Compound, Symmetry, System, Theory, Remark, Eigenvalue of A(²⁹Si) closest to zero [MHz], Middle principal silicon-29 HFC value by magnitude [MHz], ²⁹Si A-tensor eigenvalue of greatest magnitude [MHz]
diamond cubic Si, Fd-3m, "Fe_i, charge +1, spin 3/2, about C3v symmetry, nucleus: Si with 4 Si at 2.35 to 2.39 Å and 1 Fe at 2.78 Å, 2.78 Å from the atom with the most spin, mean of 3 alike", hybrid DFT (HSE06), the isotropic part lacks core polarization, -2.76, -4.52, -5.38